Calculated properties

- orthorhombic Zn$_{2}$MgO$_{3}$ in Immm: r2SCAN incompressibility 184 GPa
- ThW2Si2C in P4/mmm: r2SCAN+rVV10 incompressibility 217 GPa
- tetragonal AuPd$_{6}$V in P4/mmm: r2SCAN incompressibility 182 GPa
- β-brass (ZnCu) in Pm$\bar{3}$m: r2SCAN incompressibility 136 GPa [lab value: bulk modulus 116.1 GPa (298 K, adiabatic, from single-crystal elastic constants, ultrasonic)]